β-Si3N4, Au dopant on a Si site (Au_Si), net spin 1 μB at charge 0 and 0 μB at charge -1
functional: DFT (r2SCAN)
remark: the spin is unsure; from an extrapolated curve; such barriers missed their lab check, and real ones can be far lower
classical hole trapping barrier from configuration-coordinate potential energy curves, defect charge -1 before capture: 0.07 eV

monoclinic HfO2, As dopant on an O site (As_O), on the O site with 4 Hf neighbours at a mean 2.20 Å, net spin 0 μB at charge +5 and 1 μB at charge +4, in a metastable form at charge +5
functional: DFT (r2SCAN)
remark: it has rearranged away from the named sites; one charge is never the lowest (negative U); an unsure charge correction; from an extrapolated curve; such barriers missed their lab check, and real ones can be far lower
classical electron capture barrier at charge +5 from the configuration coordinate diagram: 0.30 eV

alpha-quartz SiO2 (P3221), Os on Si's site, net spin 1 μB at charge +1 and 0 μB at charge 0
functional: hybrid DFT (HSE06)
remark: the spin is unsure; from an extrapolated curve; such barriers missed their lab check, and real ones can be far lower
classical hole trapping barrier from configuration-coordinate potential energy curves, defect charge 0 before capture: 1.13 eV

monoclinic ZrO2, Mo dopant on a Zr site (Mo_Zr), net spin 2 μB at charge 0 and 3 μB at charge -1
functional: DFT (r2SCAN)
remark: from an extrapolated curve; such barriers missed their lab check, and real ones can be far lower
classical electron capture barrier at charge 0 from the configuration coordinate diagram: 0.02 eV
ΔE_b for e⁻ capture (Marcus), initial charge state 0: 0.02 eV